BaSrZr2O6 in P4/mmm by revPBE (remark: doubtful: it includes the strain energy of another functional's geometry) → relative energy E_rel (reference: I-42m structure) 3.61 meV/atom
nickeline (NiAs) in #194, under biaxial strain of +2% in the (10-10) plane by PW91 → theoretical electronic band gap 0.00 eV [lab value: unstrained NiAs (niccolite, P63/mmc): band gap 0 eV (metallic, no gap)]